DFT results

Formula  Space group  Case  Functional  Remark  Result
CrMnO4  Cmmm  at 10 GPa  DFT (PBEsol)  -  density of states within about 0.2 eV of the Fermi energy 0.366 states/eV per atom; spin polarization around the Fermi energy -65.45 %; largest single-site spin moment (m_max) 2.342 μB
Ba2ZnB6O12  R-3, #148  -  vdW-DF2  doubtful: it includes the strain energy of another functional's geometry  formation energy per atom -2.89 eV/atom